DFT results

We ran r2SCAN on Pd8In2Sn (Immm) and found that its nearest neighbours (Pd–In) is 2.71 Å, its nearest neighbours (Pd–Sn) is 2.75 Å and its nearest neighbours (Pd–Pd) is 2.77 Å.

We ran r²SCAN+rVV10 on C12H18FeO6Sn (P-1) and found that its nearest neighbours (H–C) is 1.09 Å, its nearest neighbours (C–O) is 1.15 Å, its nearest neighbours (Fe–C) is 1.75 Å and its nearest neighbours (Sn–O) is 1.96 Å.

We ran r²SCAN+rVV10 on PaHgCsBr₆ (P3̄1c, no. 163) and found that its nearest neighbours (Pa–Br) is 2.71 Å, its nearest neighbours (Hg–Br) is 3.60 Å and its nearest neighbours (Cs–Br) is 4.00 Å.

When TlSCN (Pbcm, no. 57) is calculated with r2SCAN, the nearest neighbours (C–N) is 1.18 Å, the nearest neighbours (C–S) is 1.63 Å and the nearest neighbours (Tl–N) is 3.06 Å.

We ran r2SCAN on Ni₃YP₂ (C2/m, no. 12) and found that its nearest neighbours (Ni–P) is 2.17 Å and its nearest neighbours (Y–P) is 2.83 Å.

We ran r2SCAN on InMg₂ (Pmmn, no. 59) and found that its nearest neighbours (Mg–In) is 2.93 Å.

When PdNa₂IBr₆ (P1, no. 1) is calculated with r²SCAN+rVV10, the nearest neighbours (Pd–Br) is 2.49 Å, the nearest neighbours (I–Br) is 2.71 Å and the nearest neighbours (Na–Br) is 2.86 Å.

We ran r2SCAN on Cu2Cr3HfS8 (Pmna) and found that its nearest neighbours (Cu–S) is 2.26 Å, its nearest neighbours (Cr–S) is 2.40 Å and its nearest neighbours (Hf–S) is 2.52 Å.

When La2Pd4Sb3As (P-4m2) is calculated with r2SCAN, the nearest neighbours (Pd–As) is 2.61 Å, the nearest neighbours (Pd–Sb) is 2.61 Å and the nearest neighbours (La–Sb) is 3.44 Å.

When CuRbCl₄ (C2/c, no. 15) is calculated with r²SCAN+rVV10, the nearest neighbours (Cu–Cl) is 2.16 Å and the nearest neighbours (Rb–Cl) is 3.33 Å.

When He (Fm3̄m, no. 225) is calculated with r²SCAN+rVV10, the nearest neighbours (He–He) is 4.55 Å.

We ran r2SCAN on Rh₁₂FeMn₃ (P4/mmm, no. 123) and found that its nearest neighbours (Fe–Rh) is 2.66 Å, its nearest neighbours (Rh–Rh) is 2.66 Å and its nearest neighbours (Mn–Rh) is 2.68 Å.

When K2MnS3 (Cmcm) is calculated with r²SCAN+rVV10, the nearest neighbours (Mn–S) is 2.21 Å and the nearest neighbours (K–S) is 3.17 Å.

When NiSc2NpO8 (C2/m) is calculated with r²SCAN+U, the nearest neighbours (Ni–O) is 1.88 Å, the nearest neighbours (Np–O) is 1.90 Å and the nearest neighbours (Sc–O) is 2.02 Å.

When CaAsO₃ (P1, no. 1) is calculated with r2SCAN, the nearest neighbours (As–O) is 1.69 Å and the nearest neighbours (Ca–O) is 2.24 Å.

When NpTlK₂Br₆ (P2₁/c, no. 14) is calculated with r²SCAN+U, the nearest neighbours (Np–Br) is 2.90 Å, the nearest neighbours (Tl–Br) is 3.26 Å and the nearest neighbours (K–Br) is 3.29 Å.